With r²SCAN+SOC, we obtain for MoW$_{5}$Pt$_{2}$ (C2/m) (remark: doubtful: it includes the strain energy of another functional's geometry) an excess enthalpy over a mechanical mixture of P2/m Mo$_{3}$Pt and P2/m W$_{3}$Pt of 7.430 meV per atom.